First-principles data

| formula | space group | theory | remark | enthalpy of mixing ΔH_mix from the C2/m end members MgC2 and SrC2 [meV/atom] |
|---|---|---|---|---|
| Sr3MgC8 | Cm | r2SCAN+D4 | doubtful: it includes the strain energy of another functional's geometry | 44.37 |
| monoclinic C4 Mg1 Sr1 | C2/m | HSE06 hybrid DFT | doubtful: the cell and its end members may not have kept one structure | 0.292 |